Q: What does r2SCAN+SOC give for SrZn2MgGa intermetallic [I4mm]?
A: The average DOS within approximately ±0.2 eV of the Fermi level is 0.443 states/eV per atom.

Q: What does r2SCAN give for SrCaAuZn intermetallic [Amm2]?
A: The average DOS within approximately ±0.2 eV of the Fermi level is 0.631 states/eV per atom, the average Fermi velocity is 4.382 10⁵ m/s, the direction-averaged ωp is 4.020 eV and the direction-averaged ρλ is 18.91 10⁻¹⁶ Ω m².

Q: What does HSE06 give for Hf4ZrCu [P4/mmm]?
A: The average DOS within approximately ±0.2 eV of the Fermi level is 0.799 states/eV per atom.

Task: estimate the LDA result for ZrTiPbS2 [Cmcm].
Answer: average DOS within approximately ±0.2 eV of the Fermi level 0.682 states/eV per atom

Task: estimate the r2SCAN result for HfPtAg intermetallic [I4mm].
Answer: average DOS within approximately ±0.2 eV of the Fermi level 0.316 states/eV per atom, average Fermi velocity 6.131 10⁵ m/s, arithmetic mean of the Voigt and Reuss shear moduli 65.03 GPa, Hill Young's modulus EH 172.2 GPa, elastic stiffness coefficient c11 221.4 GPa and elastic stiffness coefficient c12 167.0 GPa

Task: estimate the r2SCAN+SOC result for ZrNbV4 intermetallic [F-43m].
Answer: average DOS within approximately ±0.2 eV of the Fermi level 1.810 states/eV per atom

Task: estimate the r2SCAN result for WRu4Al3 intermetallic [I4/mmm] ([100] axis strained by -2.25%, remaining dimensions unchanged).
Answer: average DOS within approximately ±0.2 eV of the Fermi level 0.284 states/eV per atom and axial stress under uniaxial loading (tensile positive) -10.57 GPa

Q: What does SG4 give for Al1 As2 Ga2 N1 [P3m1]?
A: The average DOS within approximately ±0.2 eV of the Fermi level is 0.100 states/eV per atom.

Q: What does r2SCAN+D3(BJ)-ATM give for CuAlSe2 (copper aluminum selenide) [R3m]?
A: The average DOS within approximately ±0.2 eV of the Fermi level is 0.056 states/eV per atom and the total energy with respect to the I-42d structure is 99.26 meV atom⁻¹.

Q: What does MS-B86bl give for C1 Si3 [Pmn2_1]?
A: The average DOS within approximately ±0.2 eV of the Fermi level is 0.065 states/eV per atom.

Task: estimate the r2SCAN result for C1 Ge3 [R3m].
Answer: average DOS within approximately ±0.2 eV of the Fermi level 0.112 states/eV per atom

Task: estimate the r2SCAN+SOC result for Zr4Mo intermetallic [C2/m].
Answer: average DOS within approximately ±0.2 eV of the Fermi level 1.030 states/eV per atom

Q: What does r2SCAN+SOC give for Ag1 Ge1 Sb1 [P6_3mc] (with the lattice vectors of NaGeSb)?
A: The average DOS within approximately ±0.2 eV of the Fermi level is 0.261 states/eV per atom.

Task: estimate the vdW-DF-cx result for LaAuCuGa intermetallic [R3m] (with the lattice vectors of LaNiCuGa).
Answer: average DOS within approximately ±0.2 eV of the Fermi level 0.659 states/eV per atom and average Fermi velocity 4.144 10⁵ m/s

Task: estimate the vdW-DF-C09 result for CaHfNbIr2 intermetallic [I-4m2] (with the lattice vectors of CaTiNbIr2).
Answer: average DOS within approximately ±0.2 eV of the Fermi level 0.522 states/eV per atom

Task: estimate the PBEsol result for Ba1 Mn1 O1 P2 Ti1 [Pmmm] (with the lattice vectors of BaTiMnAs2O).
Answer: average DOS within approximately ±0.2 eV of the Fermi level 0.568 states/eV per atom, spin polarisation of the electronic states near the Fermi level -5.47 % and max. atomic spin moment ms 2.779 μB

Q: What does r2SCAN+rVV10 give for Ir2Ag5 [C2/m]?
A: The average DOS within approximately ±0.2 eV of the Fermi level is 0.739 states/eV per atom.

Task: estimate the AM05 result for TiSn intermetallic [P6_3/mmc].
Answer: average DOS within approximately ±0.2 eV of the Fermi level 0.856 states/eV per atom and average Fermi velocity 2.455 10⁵ m/s

Task: estimate the r2SCAN result for V3Pd2 intermetallic [I4/mmm].
Answer: average DOS within approximately ±0.2 eV of the Fermi level 0.867 states/eV per atom, direction-averaged ωp 4.546 eV, intraband plasma frequency ωp (E ∥ ab) 5.082 eV, ħω_p,c 3.217 eV, direction-averaged ρλ 9.969 10⁻¹⁶ Ω m² and resistivity–mean free path product in the basal plane 7.940 10⁻¹⁶ Ω m²

Q: What does r2SCAN+D3(BJ)-ATM+SOC give for BaLaZn2Si2 (barium lanthanum zinc silicide) [P-3m1] (-1% equibiaxial strain in (0001))?
A: The average DOS within approximately ±0.2 eV of the Fermi level is 0.529 states/eV per atom, the E_strained − E_unstrained is 2.378 meV atom⁻¹ and the avg. in-plane stress (+ = tension) is -1.617 GPa.

Q: What does LDA give for NiSn [P63/mmc]?
A: The average DOS within approximately ±0.2 eV of the Fermi level is 0.501 states/eV per atom and the average Fermi velocity is 7.244 10⁵ m/s.

Q: What does HSE06 give for ScZrRuCo intermetallic [F-43m] (remark: doubtful: a missing or small moment may come from starting with too little spin, or none)?
A: The average DOS within approximately ±0.2 eV of the Fermi level is 0.241 states/eV per atom, the average Fermi velocity is 3.801 10⁵ m/s, the arithmetic mean of the Voigt and Reuss shear moduli is 92.49 GPa, the Hill Young's modulus EH is 233.6 GPa, the elastic stiffness coefficient c11 is 310.7 GPa and the elastic stiffness coefficient c12 is 90.97 GPa.

Q: What does WC give for Ni4Au [C2/m]?
A: The average DOS within approximately ±0.2 eV of the Fermi level is 1.559 states/eV per atom, the spin polarisation of the electronic states near the Fermi level is -76.06 % and the max. atomic spin moment ms is 0.688 μB.

Task: estimate the HSE06 result for ScZrRu2 intermetallic [Fm-3m].
Answer: average DOS within approximately ±0.2 eV of the Fermi level 0.339 states/eV per atom and average Fermi velocity 8.538 10⁵ m/s